Simulation summary

formula & case & method & remark & result \\
\hline
amorphous In-Ga-O with In:Ga = 2:1 & O atom (bonded to 3 In and 1 Ga at 1.96 to 2.28 Å), quenched structure 4, no defects & DFT-r2SCAN & such values missed their lab check; a learned potential made the glass & ¹⁷O QCC (C_Q) -2.15 MHz; EFG asymmetry parameter η 0.88 \\
amorphous In-Zn oxide (In:Zn = 1:1) & O atom (bonded to 3 In and 1 Zn; 2.70 Å from the defect) at an O vacancy holding two H (charge 0; as two H on metals; the missing O was bonded to 3 In and 1 Zn; nearest metals Zn at 1.9 Å, In at 2.1 Å, In at 2.2 Å, In at 2.8 Å and In at 3.0 Å) & DFT-r2SCAN & such values missed their lab check; a learned potential made the glass & ¹⁷O QCC (C_Q) -2.33 MHz; EFG asymmetry parameter η 0.11 \\
amorphous In-Zn-O with In:Zn = 2:1 & O atom (bonded to 3 In and 1 Zn at 2.00 to 2.55 Å), quenched structure 7, no defects & DFT-r2SCAN & such values missed their lab check; a learned potential made the glass & ¹⁷O QCC (C_Q) 2.75 MHz; EFG asymmetry parameter η 0.30 \\
amorphous Ga-Zn-O with Ga:Zn = 5:1 & O atom (bonded to 2 Ga and 1 Zn; 3.42 Å from the defect) at an O vacancy (charge 0; the missing O was bonded to 2 Ga and 1 Zn; nearest metals Ga at 1.3 Å, Zn at 1.8 Å, Ga at 2.4 Å, Ga at 2.9 Å and Zn at 3.5 Å) & DFT-r2SCAN & such values missed their lab check; a learned potential made the glass & ¹⁷O QCC (C_Q) 5.38 MHz; EFG asymmetry parameter η 0.28 \\
InGaZnO4 in the amorphous state & O atom (bonded to 2 In and 2 Ga; 2.80 Å from the defect) at an O vacancy with one H 4.1 Å away (charge -1; as H on metal; the missing O was bonded to 2 Ga and 1 Zn; the metals nearest to the vacant site are In at 2.0 Å, In at 2.1 Å, In at 2.4 Å, Ga at 2.8 Å and Ga at 3.5 Å) & HSE06 on r2SCAN geometries & such values missed their lab check; a learned potential made the glass; it may ionize in a larger cell; metals trap two of the electrons, and in HSE06 such forms are almost never as stable as charge +1 & ¹⁷O QCC (C_Q) -2.06 MHz \\
amorphous Ga-Zn-O with Ga:Zn = 1:2 & O atom (bonded to 1 Ga and 2 Zn at 1.84 to 1.86 Å), quenched structure 6, no defects & DFT-r2SCAN & such values missed their lab check; a learned potential made the glass & ¹⁷O QCC (C_Q) 3.38 MHz; EFG asymmetry parameter η 0.78 \\
amorphous Ga-Zn-O with Ga:Zn = 1:5 & O atom (bonded to 1 Ga and 2 Zn; 3.57 Å from the defect) at interstitial H (charge -1; as H on metal; nearest metals Zn at 1.7 Å, Zn at 2.0 Å, Zn at 2.4 Å, Zn at 2.5 Å and Zn at 2.9 Å) & LAK on r2SCAN geometries & such values missed their lab check; a learned potential made the glass; usually not the lowest form at this charge; the sign means little, as η is near 1 & ¹⁷O QCC (C_Q) 3.91 MHz \\
amorphous In-Ga-O with In:Ga = 1:5 & O atom (bonded to 1 In and 2 Ga at 1.81 to 2.30 Å), quenched structure 3, no defects & HSE06 on r2SCAN geometries & such values missed their lab check; a learned potential made the glass & ¹⁷O QCC (C_Q) 5.86 MHz \\
amorphous oxide with a metal composition of In:Ga:Zn = 2:1:2 & O atom (bonded to 1 In and 3 Zn; 3.78 Å from the defect) at an O vacancy (charge +2; the missing O was bonded to 2 In, 1 Ga and 1 Zn; nearest metals Ga at 1.6 Å, Zn at 1.9 Å, In at 2.5 Å, In at 2.7 Å and In at 3.3 Å) & HSE06 on r2SCAN geometries & such values missed their lab check; a learned potential made the glass; includes a lasting rearrangement of the glass & ¹⁷O QCC (C_Q) 1.93 MHz \\
amorphous oxide with a metal composition of In:Ga:Zn = 1:4:1 & O atom (bonded to 2 In and 1 Ga; 3.11 Å from the defect) at an O vacancy (charge +2; the missing O was bonded to 2 Ga and 1 Zn; nearest metals Ga at 2.0 Å, Ga at 2.3 Å, Ga at 2.6 Å, Zn at 2.7 Å and In at 3.4 Å) & DFT-r2SCAN & such values missed their lab check; a learned potential made the glass; includes a lasting rearrangement of the glass & ¹⁷O QCC (C_Q) 6.47 MHz; EFG asymmetry parameter η 0.18 \\
In2O3 in the amorphous state & O atom (bonded to 4 In; 3.65 Å from the defect) at interstitial H (charge -1; as H on metal; nearest metals In at 1.8 Å, In at 2.0 Å, In at 3.1 Å, In at 3.2 Å and In at 3.2 Å) & HSE06 on r2SCAN geometries & such values missed their lab check; a learned potential made the glass; usually not the lowest form at this charge & ¹⁷O QCC (C_Q) 2.62 MHz \\
amorphous In-Zn-O with In:Zn = 1:2 & O atom (bonded to 1 In and 3 Zn; 2.57 Å from the defect) at an O vacancy with one H 2.5 Å away (charge -1; as H on metal; the missing O was bonded to 1 In and 3 Zn; the metals nearest to the vacant site are In at 1.6 Å, Zn at 1.8 Å, Zn at 1.8 Å, Zn at 2.1 Å and In at 3.4 Å) & HSE06 on r2SCAN geometries & such values missed their lab check; a learned potential made the glass; it may ionize in a larger cell; metals trap two of the electrons, and in HSE06 such forms are almost never as stable as charge +1 & ¹⁷O QCC (C_Q) 2.17 MHz \\
amorphous In-Ga-Zn oxide (In:Ga:Zn = 3:2:1) & O atom (bonded to 2 In, 1 Ga and 1 Zn; 2.76 Å from the defect) at an O vacancy (charge +2; the missing O was bonded to 1 In, 1 Ga and 1 Zn; nearest metals Ga at 2.2 Å, In at 2.5 Å, Zn at 2.6 Å, In at 3.1 Å and Ga at 3.5 Å) & HSE06 on r2SCAN geometries & such values missed their lab check; a learned potential made the glass & ¹⁷O QCC (C_Q) 2.01 MHz \\
amorphous In-Ga-Zn oxide (In:Ga:Zn = 2:1:3) & O atom (bonded to 3 In and 1 Zn; to 3 In without the defect; 3.67 Å from the defect) at interstitial H (charge +1; as a hydroxyl; nearest metals Zn at 2.5 Å, Zn at 2.5 Å, Zn at 2.6 Å, In at 2.7 Å and In at 3.2 Å) & HSE06 on r2SCAN geometries & such values missed their lab check; a learned potential made the glass; includes a lasting rearrangement of the glass & ¹⁷O QCC (C_Q) 1.19 MHz \\
amorphous oxide with a metal composition of In:Ga:Zn = 10:1:1 & O atom (bonded to 2 In and 1 Ga; to 3 In and 1 Ga without the defect; 2.99 Å from the defect) at interstitial H (charge +1; as a hydroxyl; nearest metals In at 2.8 Å, In at 2.9 Å, In at 2.9 Å, In at 3.0 Å and In at 3.0 Å) & DFT-r2SCAN & such values missed their lab check; a learned potential made the glass; includes a lasting rearrangement of the glass & ¹⁷O QCC (C_Q) 2.56 MHz; EFG asymmetry parameter η 0.64 \\
amorphous oxide with a metal composition of In:Ga:Zn = 5:1:6 & O atom (bonded to 2 In and 2 Zn at 2.05 to 2.24 Å), quenched structure 7, no defects & DFT-r2SCAN & such values missed their lab check; a learned potential made the glass & ¹⁷O QCC (C_Q) 4.82 MHz; EFG asymmetry parameter η 0.68 \\
amorphous In-Ga-Zn oxide (In:Ga:Zn = 2:3:1) & O atom (bonded to 2 In and 1 Ga; 2.51 Å from the defect) at interstitial H (charge -1; as H on metal; nearest metals In at 1.9 Å, In at 1.9 Å, In at 2.8 Å, Ga at 3.0 Å and Ga at 3.1 Å) & DFT-r2SCAN & such values missed their lab check; a learned potential made the glass; usually not the lowest form at this charge; includes a lasting rearrangement of the glass & ¹⁷O QCC (C_Q) 6.45 MHz; EFG asymmetry parameter η 0.10 \\
amorphous oxide with a metal composition of In:Ga:Zn = 1:3:6 & O atom (bonded to 3 Zn; 3.21 Å from the defect) at an O vacancy holding two H (charge 0; as two H on metals; the missing O was bonded to 2 Ga and 1 Zn; nearest metals Ga at 1.8 Å, Ga at 1.9 Å, Zn at 2.5 Å, Ga at 2.6 Å and Zn at 3.2 Å) & LAK on r2SCAN geometries & such values missed their lab check; a learned potential made the glass & ¹⁷O QCC (C_Q) 3.93 MHz \\
amorphous oxide with a metal composition of In:Ga:Zn = 3:1:2 & O atom (bonded to 3 In and 1 Zn; to 4 In without the defect; 3.98 Å from the defect) at interstitial H (charge +1; as a hydroxyl; nearest metals Zn at 2.3 Å, Zn at 2.5 Å, Zn at 2.8 Å, Ga at 3.1 Å and Zn at 3.1 Å) & DFT-r2SCAN & such values missed their lab check; a learned potential made the glass & ¹⁷O QCC (C_Q) 1.85 MHz; EFG asymmetry parameter η 0.07 \\
amorphous In-Zn-O with In:Zn = 1:5 & O atom (bonded to 1 In and 3 Zn; 3.16 Å from the defect) at an O vacancy (charge +2; the missing O was bonded to 4 Zn; nearest metals Zn at 2.2 Å, Zn at 2.2 Å, Zn at 2.3 Å, Zn at 2.6 Å and In at 2.9 Å) & HSE06 on r2SCAN geometries & such values missed their lab check; a learned potential made the glass & ¹⁷O QCC (C_Q) 2.79 MHz \\
Ga2O3 in the amorphous state & O atom (bonded to 3 Ga; 3.63 Å from the defect) at interstitial H (charge -1; as a hydroxyl; nearest metals Ga at 2.4 Å, Ga at 2.6 Å, Ga at 2.8 Å, Ga at 2.8 Å and Ga at 2.9 Å) & HSE06 on r2SCAN geometries & such values missed their lab check; a learned potential made the glass; metals trap two of the electrons & ¹⁷O QCC (C_Q) 5.83 MHz \\
amorphous In-Ga-O with In:Ga = 1:1 & O atom (bonded to 3 In and 1 Ga; 3.07 Å from the defect) at an O vacancy (charge +2; the missing O was bonded to 1 In and 2 Ga; nearest metals Ga at 1.9 Å, Ga at 2.1 Å, In at 2.4 Å, In at 3.4 Å and In at 3.6 Å) & DFT-r2SCAN & such values missed their lab check; a learned potential made the glass; the sign means little, as η is near 1 & ¹⁷O QCC (C_Q) -2.55 MHz; EFG asymmetry parameter η 0.98 \\
amorphous oxide with a metal composition of In:Ga:Zn = 4:2:3 & O atom (bonded to 3 In and 1 Zn; 3.56 Å from the defect) at an O vacancy with one H 2.7 Å away (charge -1; as H on metal; the missing O was bonded to 1 In, 1 Ga and 1 Zn; the metals nearest to the vacant site are Zn at 1.8 Å, In at 1.8 Å, In at 2.8 Å, In at 2.9 Å and Ga at 3.1 Å) & HSE06 on r2SCAN geometries & such values missed their lab check; a learned potential made the glass; metals trap two of the electrons, and in HSE06 such forms are almost never as stable as charge +1 & ¹⁷O QCC (C_Q) -3.16 MHz \\
amorphous In-Ga oxide (In:Ga = 3:1) & O atom (bonded to 4 In; 3.35 Å from the defect) at an O vacancy holding two H (charge 0; as two H on metals; the missing O was bonded to 4 In; nearest metals In at 2.2 Å, In at 2.2 Å, In at 2.2 Å, In at 2.4 Å and In at 3.7 Å) & HSE06 on r2SCAN geometries & such values missed their lab check; a learned potential made the glass & ¹⁷O QCC (C_Q) -2.24 MHz \\